Simulation summary

According to r2SCAN+rVV10, Ba3Ta2S7 (space group I4/mmm) has a reflectance (450 nm) of 29 %, a reflectance (550 nm) of 22 %, a reflectance (633 nm) of 16 % and a reflectance (650 nm) of 15 %. At the r²SCAN level, ZrNbAl2 (space group Pnma, #62) shows a reflectance (450 nm) of 49 %, a reflectance (550 nm) of 49 %, a reflectance (633 nm) of 53 % and a reflectance (650 nm) of 53 %.